Computed values

Crystal & Symmetry & Functional & Volume by a learned potential, on a structure that it relaxed and DFT didn't [Å³ per atom] & Formation energy by a learned potential, on a structure that it relaxed and DFT didn't [eV per atom] & Energy above rivals by a learned potential, on a structure that it relaxed and DFT didn't [meV per atom] \\
\hline
Dy2B7S9Cl2 & P-3, #147 & a learned potential, on a structure that the potential relaxed and DFT didn't & 18.28 & -1.071 & 56 \\